Q: What does PBE0-D3(BJ) on r²SCAN+rVV10 geometries give for the reaction S-S + HBr → S-Br + H-S of one molecule with one S-S bond in amorphous GeS2 (at one 2.06 Å bond picked as typical, with the attacked S bonded to 1 S and 1 Ge, and the leaving S to 1 S and 1 Ge at an angle of 102° to the bond) (remark: the same calculation in r2SCAN+rVV10 missed its lab check on reaction energies; a learned potential made the glass)?
A: The reaction energy (from the free gas and the empty glass, negative if favourable) is 0.29 eV.

Task: estimate the optB88-vdW//rev-vdW-DF2 result for the reaction Al(CH3)(Cp)* → Al(Cp)* + CH3* on Al/Cu-terminated θ-CuAl2(101) (remark: this method puts whole depositions too far uphill).
Answer: reaction energy (each species adsorbed separately) -0.04 eV

Task: estimate the r²SCAN+rVV10//rev-vdW-DF2 result for the elementary step Al(C2H5)Cl* + * → AlCl* + C2H5* on Al-terminated NiAl(100) (remark: this method puts whole depositions too far uphill).
Answer: reaction energy (each species adsorbed separately) -0.55 eV

Task: estimate the RPBE//rev-vdW-DF2 result for SiH2Cl2* → SiH2Cl* + Cl* on the Si-terminated Mo3Si(110) surface with 3.7 N(CH3)2/nm² preadsorbed (A = 1.35 nm²) (remark: not checked against measurements; the layer rearranges into a higher form than its reference, and a lower one may exist; the search may have missed a lower arrangement of the layer).
Answer: reaction energy (each species adsorbed separately) 0.53 eV

Q: What does optB88-vdW//rev-vdW-DF2 give for the elementary step Al(CH3)2Cl2* → Al(CH3)2Cl* + Cl* on the Al/Cu-terminated η2-CuAl(001) surface, with cell axes ordered b < c < a (remark: this method puts whole depositions too far uphill)?
A: The reaction energy (each species adsorbed separately) is -0.13 eV.

Q: What does r²SCAN+rVV10 give for the reaction Si2H6(g) → SiH3* + SiH3* (dissociative adsorption) at two neighbouring top atoms (bare Si and bare Si) on 4H-SiC(0001) with H on all other sites (surface supercell of 0.98 nm²) (remark: not checked against measurements; its electronic state is in doubt)?
A: The reaction energy (from the separated reactants to the product) is -2.79 eV.

Q: What does optB88-vdW//rev-vdW-DF2 give for CH3N(C)CH2CN(CH)CH3* → CH3N(C)CH2CNCH3* + CH* on Co(0001) (remark: not checked against measurements)?
A: The reaction energy (each species adsorbed separately) is -0.82 eV.

Q: What does optB88-vdW//rev-vdW-DF2 give for the reaction Hf(N(CH3)2)4(NH)* → Hf(HN(CH3)2)(N(CH3)2)3N* on Hf/N-terminated HfN(100) (remark: this method puts whole depositions too far uphill)?
A: The reaction energy (each species adsorbed separately) is 0.75 eV.

Q: What does rev-vdW-DF2 give for the reaction N2* → 2 N* on Al-terminated D023-ZrAl3(110) (remark: not checked against measurements)?
A: The reaction energy (each species adsorbed separately) is -2.05 eV.

Task: estimate the r²SCAN+rVV10//rev-vdW-DF2 result for HCOOH* → COOH* + H* on EtCp-precovered Ir(111) (1.2 EtCp/nm²) (A = 1.61 nm²) (remark: not checked against measurements).
Answer: reaction energy (each species adsorbed separately) -0.92 eV

Task: estimate the optB88-vdW//rev-vdW-DF2 result for the reaction SiH2Cl2* → SiHCl2* + H* on Si-terminated CoSi2(111) precovered with 3.6 CO per nm² (1.12 nm² cell) (remark: not checked against measurements).
Answer: reaction energy (each species adsorbed separately) -0.33 eV

Q: What does RPBE//r²SCAN+rVV10 give for the reaction Co(C5H5)(CO)* → Co(C5H5)* + CO* (further dissociation; following CoCp(CO)2 → Co(C5H5)(CO)* + CO*; the grafted Co is bonded to four Ta of the surface) on bare Ta(110) (1.23 nm² cell) (remark: not checked against measurements)?
A: The reaction energy is -0.19 eV.